Computed values

## SiMe3Cl adsorbed on bare β-Si3N4(10-10), not dissociated, surface concentration 0.76E14 cm-2
rev-vdW-DF2//r²SCAN+rVV10 results
remark: not checked against measurements; at best metastable, as a reacted form is lower in r2SCAN+rVV10
adsorption energy, negative when adsorption is favourable: -1.38 eV

## SiH3N(CH3)2 adsorbed on Si-terminated Mo3Si(110) precovered with 3.7 PF3 per nm², 1.35 nm² cell
RPBE//rev-vdW-DF2 results
remark: the same calculation in rev-vdW-DF2 missed its lab check on clean surfaces; the layer rearranges into a higher form than its reference, and a lower one may exist
surface binding energy of the adsorbate, Eb (negative if bound): 0.40 eV
E_ads − E_ads(clean surface), positive if weaker: 1.51 eV

## MoO₂Cl₂ on clean Nb(110), not dissociated, surface concentration 0.81E14 cm-2
r²SCAN+rVV10 results
remark: this method missed its lab check; partly dissociated, with a bond stretched by over 18%
adsorption energy, negative when adsorption is favourable: -7.66 eV

## SiHMe3 adsorbed on bare GaN(10-10), not dissociated, surface concentration 1.01E14 cm-2
ωB97M-V//r²SCAN+rVV10 results
remark: not checked against measurements; at best metastable, as a reacted form is lower in r2SCAN+rVV10
adsorption energy, negative when adsorption is favourable: -0.92 eV

## NHNH/Rh(100)
RPBE//rev-vdW-DF2 results
remark: the same calculation in rev-vdW-DF2 missed its lab check
surface binding energy of the adsorbate, Eb (negative if bound): -2.11 eV
formation energy w.r.t. NH₃(g) + H₂(g): 1.14 eV

## SiHCl3 adsorbed on Si-terminated NiSi2(111) precovered with 1.7 PF3 per nm², 1.15 nm² cell
RPBE//rev-vdW-DF2 results
remark: the same calculation in rev-vdW-DF2 missed its lab check on clean surfaces
surface binding energy of the adsorbate, Eb (negative if bound): 0.22 eV
E_ads − E_ads(clean surface), positive if weaker: -0.01 eV

## CH₃CHNH/Pt(111)
optB88-vdW//rev-vdW-DF2 results
remark: the same calculation in rev-vdW-DF2 missed its lab check
surface binding energy of the adsorbate, Eb (negative if bound): -1.41 eV
formation energy referenced to gas-phase CH₄, NH₃ and H₂: 1.26 eV

## NO on the (110) surface of molybdenum precovered with 1.7 C₆H₆ species per nm², surface cell area 1.75 nm²
r²SCAN+rVV10//rev-vdW-DF2 results
remark: the same calculation in rev-vdW-DF2 missed its lab check on clean surfaces
surface binding energy of the adsorbate, Eb (negative if bound): -4.13 eV

## SiH₃N(CH₃)₂ adsorbate on RuSi(110) in the CsCl structure, terminated by both Ru and Si, carrying 12.3 preadsorbed O per nm², surface cell area 0.97 nm²
rev-vdW-DF2 results
remark: this method missed its lab check on clean surfaces; the surface itself rearranges; the layer rearranges into a lower form than its reference; an adsorbed state may be short-lived; it may split as it lands; the search may have missed a lower arrangement of the layer; may include a further rebuilding of the surface
surface binding energy of the adsorbate, Eb (negative if bound): -0.45 eV

## Al(CH2CHCH2)Cl2 adsorbed on Al-terminated NiAl(100)
rev-vdW-DF2 results
remark: this method missed its lab check
surface binding energy of the adsorbate, Eb (negative if bound): -3.30 eV
formation energy referenced to solid Al and gas-phase CH₄, HCl and H₂: -2.05 eV

## atomic I adsorbed on Al-terminated γ-TiAl(110) precovered with 17.5 Al per nm², 1.37 nm² cell
optB88-vdW//rev-vdW-DF2 results
remark: the same calculation in rev-vdW-DF2 missed its lab check on clean surfaces
surface binding energy of the adsorbate, Eb (negative if bound): -2.99 eV
E_ads − E_ads(clean surface), positive if weaker: -0.39 eV

## H₂ on nickel-terminated δ-Ni₂Si(100) (axes b < a < c) with a pre-existing silicon coverage of 13.4 atoms per nm², surface cell area 1.05 nm²
RPBE//rev-vdW-DF2 results
remark: the same calculation in rev-vdW-DF2 missed its lab check on clean surfaces
surface binding energy of the adsorbate, Eb (negative if bound): 0.03 eV

## cyclic fragment cyclo[CH₂CH₂CHCHCHCHCHCH] adsorbed at the Al/Cu-terminated (001) facet of η2-CuAl, with b < c < a
optB88-vdW//rev-vdW-DF2 results
remark: the same calculation in rev-vdW-DF2 missed its lab check
surface binding energy of the adsorbate, Eb (negative if bound): -2.79 eV
formation energy w.r.t. CH₄(g) + H₂(g): 7.17 eV

## HBr on clean InAs(110), not dissociated, surface concentration 0.64E14 cm-2
r²SCAN+rVV10 results
remark: this method missed its lab check; at best metastable, as a reacted form is lower in r2SCAN+rVV10
adsorption energy, negative when adsorption is favourable: -0.39 eV

## CH₃CH₂OH on the (0001) surface of ruthenium precovered with 9.8 CO species per nm², surface cell area 1.02 nm²
r²SCAN+rVV10//rev-vdW-DF2 results
remark: the same calculation in rev-vdW-DF2 missed its lab check on clean surfaces
surface binding energy of the adsorbate, Eb (negative if bound): -1.26 eV
E_ads − E_ads(clean surface), positive if weaker: -0.25 eV

## atomic I on IrSi(011), Si termination, axis convention b < a < c, precovered by 8.9 Cl per nm², surface cell area 1.57 nm²
RPBE//rev-vdW-DF2 results
remark: the same calculation in rev-vdW-DF2 missed its lab check on clean surfaces
surface binding energy of the adsorbate, Eb (negative if bound): -0.94 eV
E_ads − E_ads(clean surface), positive if weaker: 1.20 eV